Task: estimate the r²SCAN-L result for GaAuSe<sub>2</sub> [I-42m] (remark: doubtful: it includes the strain energy of another functional's geometry).
Answer: formation energy -0.39 eV per atom

Q: What does r²SCAN+SOC give for the (110) face of Mo<sub>3</sub>W<sub>2</sub> [I4/mmm] (film thickness 8.9 Å)?
A: The specific surface energy is 3.25 J m⁻².

Q: What does r2SCAN give for an In-for-Al substitution (In<sub>Al</sub>) in AlPd<sub>3</sub>Sc<sub>2</sub> [P-3m1] (sublattice concentration 1/8)?
A: The electronic DOS in a window of about ±0.4 eV centered on the Fermi energy is 0.526 states/eV per atom.

Task: estimate the PBEsol result for the (010) surface of Pd3Ge [Pnma] (3.9 Å film).
Answer: work function φ 4.65 eV

Q: What does PBEsol give for tin sesquiselenide (Sn<sub>2</sub>Se<sub>3</sub>) [Cc]?
A: The theoretical largest energy gap near the Fermi level is 0.671 eV and the theoretical highest occupied to lowest unoccupied eigenvalue gap is 0.671 eV.

Q: What does PBEsol give for the (111) face of In<sub>2</sub>Y<sub>6</sub>N [Fm-3m] (film thickness 22.1 Å)?
A: The work function φ is 3.60 eV.

Task: estimate the HSE06 result for a neutral Ta-site vacancy (V<sub>Ta</sub>) (site 7 of 7) in NbTa<sub>7</sub>C<sub>4</sub> [P3m1] (pure-element reservoirs, 48-atom supercell) (remark: doubtful: it includes the strain energy of another functional's geometry).
Answer: E<sub>f</sub> 5.84 eV

Q: What does PBEsol give for the (11-20) face of IrRu<sub>3</sub> [P-6m2] (film thickness 5.4 Å)?
A: The electronic DOS in a window of about ±0.2 eV centered on the Fermi energy is 1.455 states/eV per atom.

Q: What does r2SCAN give for Ag2Ga2SeTe3 [C2]?
A: The theoretical largest energy gap near the Fermi level is 0.745 eV and the theoretical highest occupied to lowest unoccupied eigenvalue gap is 0.745 eV.

Q: What does PBEsol give for magnesium silicide (Mg<sub>2</sub>Si) [P-62m]?
A: The lattice parameter a is 7.015 angstrom and the c lattice constant is 4.083 angstrom.

Task: estimate the SCAN result for the (010) face of CaAs<sub>2</sub> [P2<sub>1</sub>/m] (film thickness 9.4 Å) (remark: doubtful: it includes the strain energy of another functional's geometry).
Answer: specific surface energy 0.77 J m⁻²

Q: What does PET-OMAD-S (machine-learned potential) give for the (010) face of GaInS<sub>2</sub> [P2<sub>1</sub>/m] (film thickness 7.3 Å)?
A: The specific surface energy is 0.27 J m⁻².

Q: What does PBEsol give for Co<sub>3</sub>Rh<sub>2</sub> [R-3m]?
A: The mean atomic volume is 11.9 Å³/atom.

Q: What does PBEsol give for the (100) surface of FeCoPt2 [I4/mmm] (5.7 Å film)?
A: The specific surface energy is 2.62 J m⁻².

Q: What does mBEEF give for neutral Cu in an interstitial position (Cu<sub>i</sub>) in titanium orthosilicate (TiSiO<sub>4</sub>) [P6<sub>3</sub>mc] (36-atom supercell)?
A: The total spin moment m<sub>s</sub> of the cell is 1 Bohr magnetons and the maximum atom-resolved spin moment is 0.308 Bohr magnetons.

Q: What does PBEsol give for a neutral Mo-site vacancy (V<sub>Mo</sub>) (site 7 of 8) in Mo<sub>8</sub>WTa<sub>3</sub> [P1] (pure-element reservoirs, 24-atom supercell)?
A: The E<sub>f</sub> is 3.93 eV.